Compound	Symmetry	Functional	Result
orthorhombic Al5CaZn2	Immm	r²SCAN	mean Bader basin volume (Ca) 14.7 Å³; mean Bader basin volume (Zn) 25.6 Å³; mean Bader basin volume (Al) 16.1 Å³
monoclinic CoGeLa3	P21/m	r²SCAN	mean Bader basin volume (La) 26.6 Å³; mean Bader basin volume (Co) 21.6 Å³; mean Bader basin volume (Ge) 33.6 Å³
monoclinic Mg2Pt3Zn2	C2/m	r²SCAN	mean Bader basin volume (Mg) 5.4 Å³; mean Bader basin volume (Pt) 25.0 Å³; mean Bader basin volume (Zn) 13.9 Å³
orthorhombic AsBaMgPSr	Cmc21	r2SCAN+rVV10	mean Bader basin volume (Ba) 30.2 Å³; mean Bader basin volume (Sr) 19.5 Å³; mean Bader basin volume (Mg) 7.3 Å³; mean Bader basin volume (As) 47.7 Å³; mean Bader basin volume (P) 40.5 Å³
monoclinic As4Ni4Ti2Zr	Pm	r²SCAN	mean Bader basin volume (Zr) 13.2 Å³; mean Bader basin volume (Ti) 10.3 Å³; mean Bader basin volume (Ni) 12.7 Å³; mean Bader basin volume (As) 20.1 Å³
cubic GaMo3NPt	P213	r²SCAN	mean Bader basin volume (Mo) 13.2 Å³; mean Bader basin volume (Pt) 19.4 Å³; mean Bader basin volume (Ga) 11.9 Å³; mean Bader basin volume (N) 8.8 Å³
Zr2Pd2In	P4/mbm	r²SCAN	mean Bader basin volume (Zr) 14.5 Å³; mean Bader basin volume (Pd) 22.1 Å³; mean Bader basin volume (In) 23.4 Å³
orthorhombic BiMn4Sb3	Pmm2	r²SCAN	mean Bader basin volume (Mn) 14.0 Å³; mean Bader basin volume (Bi) 31.0 Å³; mean Bader basin volume (Sb) 30.5 Å³
Cs2GaTiCl6	Immm	r2SCAN+U+rVV10	mean Bader basin volume (Cs) 38.0 Å³; mean Bader basin volume (Ga) 20.1 Å³; mean Bader basin volume (Ti) 9.5 Å³; mean Bader basin volume (Cl) 31.2 Å³
orthorhombic Ga3IrNb12	Pmmm	r²SCAN	mean Bader basin volume (Nb) 16.5 Å³; mean Bader basin volume (Ir) 23.1 Å³; mean Bader basin volume (Ga) 17.8 Å³
tetragonal B2HfRh5Y2	P4/mbm	r²SCAN	mean Bader basin volume (Y) 13.2 Å³; mean Bader basin volume (Hf) 13.5 Å³; mean Bader basin volume (Rh) 18.5 Å³; mean Bader basin volume (B) 8.4 Å³
triclinic Al2Au5Cu2	P1	r²SCAN	mean Bader basin volume (Cu) 11.8 Å³; mean Bader basin volume (Au) 20.6 Å³; mean Bader basin volume (Al) 6.9 Å³
ZrCuZn11	C2/m	r²SCAN	mean Bader basin volume (Zr) 16.2 Å³; mean Bader basin volume (Cu) 13.2 Å³; mean Bader basin volume (Zn) 14.2 Å³
orthorhombic CaNiRh	Imma	r²SCAN	mean Bader basin volume (Ca) 12.5 Å³; mean Bader basin volume (Ni) 15.5 Å³; mean Bader basin volume (Rh) 20.8 Å³
orthorhombic LaS3Sc	Pnma	r²SCAN	mean Bader basin volume (La) 20.9 Å³; mean Bader basin volume (Sc) 9.9 Å³; mean Bader basin volume (S) 27.9 Å³
orthorhombic Mn2Pt5Rh	Pbam	r²SCAN	mean Bader basin volume (Mn) 9.6 Å³; mean Bader basin volume (Rh) 14.6 Å³; mean Bader basin volume (Pt) 16.8 Å³
cubic Co2GeMg	Fm-3m	r²SCAN	mean Bader basin volume (Mg) 4.7 Å³; mean Bader basin volume (Co) 14.1 Å³; mean Bader basin volume (Ge) 15.8 Å³
monoclinic GePd2Sr2	C2/c	r²SCAN	mean Bader basin volume (Sr) 19.8 Å³; mean Bader basin volume (Pd) 26.4 Å³; mean Bader basin volume (Ge) 26.6 Å³
rhombohedral Br6HgNbRb2	R-3m	r2SCAN+rVV10	mean Bader basin volume (Rb) 28.9 Å³; mean Bader basin volume (Hg) 44.3 Å³; mean Bader basin volume (Nb) 13.2 Å³; mean Bader basin volume (Br) 37.3 Å³
Ni6GeS2	I4mm	r²SCAN	mean Bader basin volume (Ni) 10.5 Å³; mean Bader basin volume (Ge) 12.4 Å³; mean Bader basin volume (S) 17.5 Å³
orthorhombic C2ReSm2	Pnma	r²SCAN	mean Bader basin volume (Sm) 18.3 Å³; mean Bader basin volume (Re) 22.1 Å³; mean Bader basin volume (C) 14.7 Å³
Tl4CdF6	R-3c	r²SCAN	mean Bader basin volume (Tl) 28.4 Å³; mean Bader basin volume (Cd) 13.4 Å³; mean Bader basin volume (F) 14.7 Å³
rhombohedral CeKS2	R-3m	r2SCAN+rVV10	mean Bader basin volume (K) 21.2 Å³; mean Bader basin volume (Ce) 20.6 Å³; mean Bader basin volume (S) 34.9 Å³
monoclinic C5H8AgBrN2	C2/m	r2SCAN+rVV10	mean Bader basin volume (Ag) 24.2 Å³; mean Bader basin volume (C) 9.6 Å³; mean Bader basin volume (N) 10.5 Å³; mean Bader basin volume (H) 6.5 Å³; mean Bader basin volume (Br) 38.4 Å³